Simulation summary

When SiP4H8 (P21/c) is calculated with r2SCAN+rVV10, the formation energy is -0.04 eV atom⁻¹.
We ran r2SCAN+rVV10 on monoclinic Rb2In2Sb3 (P21/c) and found that its formation energy is -0.49 eV atom⁻¹.
We ran DFT-r2SCAN on NaNb3Cl8 (R-3m) and found that its formation energy is -1.60 eV atom⁻¹.
When Mn2HfSe4 (P4122) is calculated with DFT-r2SCAN, the formation energy is -1.16 eV atom⁻¹.